Calculated properties

At the PBE0-D3(BJ)//ωB97X-D3(BJ) level, dissociative electron attachment to gas-phase CH₃CF₃ yielding CH₃CF₂⁻ + F (parent molecule: 1,1,1-trifluoroethane) (remark: not checked against measurements) shows a thermochemical reaction threshold ΔE(0 K) of 4.80 eV.
According to r2SCAN with HSE06 band edges, a Pd interstitial defect in 4H-carborundum (#186) (remark: a lower state may be missing) has a 0–0 transition energy for electron capture starting from charge state +1 of 2.03 eV, a Franck–Condon relaxation energy on electron trapping by the +1 charge state of 0.42 eV, a mean phonon energy E_ph for capture of an electron by the +1 charge state of 69 meV, a Huang–Rhys factor (lower bound) for electron capture in the +1 charge state of 6.1, a classical barrier for nonradiative electron capture in the +1 charge state of 1.53 eV and an emission FWHM at 300 K for electron capture in charge state +1 of 0.43 eV.
According to transition-state theory on r2SCAN+rVV10, butanethiol adsorbed on hydroxylated monoclinic ZrO₂(1̄11) facet bearing 4.5 bridging OH groups per square nanometer (1.33 nm² cell) (remark: not checked against measurements; includes a rearrangement of the surface) has an E_a(molecular desorption, 250 °C) in the Arrhenius rate law of 1.06 eV, a log₁₀ of the Arrhenius prefactor for desorption of the intact molecule, in s⁻¹, at 250 °C of 17.8, a log10 k_des (k_des in s⁻¹) for desorption of the intact molecule at 150 °C of 5.2, a log10 k_des (k_des in s⁻¹) for desorption of the intact molecule at 250 °C of 7.6, a log10 k_des (k_des in s⁻¹) for desorption of the intact molecule at 350 °C of 9.2 and a log10 k_des (k_des in s⁻¹) for desorption of the intact molecule at 450 °C of 10.4.
According to RPBE, SiH₂ adsorbed on the bare (0001) facet of Ru (coverage 0.99 per nm², intact) (remark: the same calculation in r2SCAN+rVV10 missed its lab check; partly dissociated, with a bond stretched by over 18%; at best metastable, as a reacted form is lower in r2SCAN+rVV10) has a binding energy to the surface (negative if bound) of -4.04 eV.
At the DD-PBE0 on HSE06 geometries level, a N substitutional on O in hafnium zirconate (#7) (polar orthorhombic phase, Hf and Zr in alternate (001) planes, charge +2, spin 1/2, on the O site with 2 Hf and 1 Zr at a mean 2.11 Å, about C1 symmetry, nucleus: Zr with 6 O at 2.05 to 2.23 Å and 1 N at 2.22 Å, 2.22 Å from the atom with the most spin) shows a C_Q(⁹¹Zr) of 24.9 MHz and a N↑ − N↓ in the atom's Voronoi cell of -0.008 electrons.
According to r2SCAN+rVV10, a surface Si atom (bonded to 3 Co and 3 Si, and to O of the adsorbate; 0.1 Å below the adsorbate-free surface's top heavy atom) beside intact adsorbed EtCOOH on bare CoSi2(111), ending in a Si-Co-Si trilayer (coverage 0.91 per nm²) (remark: at best metastable, as a reacted form is lower) has a min. Si-Co bond distance of 2.26 Å, a Si-Co bond length (max) of 2.29 Å, a minimum Si–Si bond length of 2.56 Å, a longest Si–Si bond of 2.58 Å and a d(Si–O_ads) of 1.81 Å.
According to LAK on r2SCAN geometries, an In atom (bonded to 5 O at 2.04 to 2.22 Å) in amorphous indium gallium zinc oxide with an atomic ratio of In:Ga:Zn = 10:1:1 (defect-free, quenched sample 4) (remark: such values missed their lab check, which had only other elements; a learned potential made the glass; the sign means little, as η is near 1) has a ¹¹⁵In C_Q of 141 MHz.
According to RPBE on rescaled rev-vdW-DF2 geometries, substitutional Ag at a lattice site 2.2 Å below the stepped Rh(211) surface (remark: the same calculation in rev-vdW-DF2 missed its lab check on pure metals) has a formation energy of substitutional Ag on the Rh site (referenced to the elemental solids) of 1.00 eV and an impurity segregation energy, E(this site) − E(same site type 4.5 Å deep) of -0.17 eV.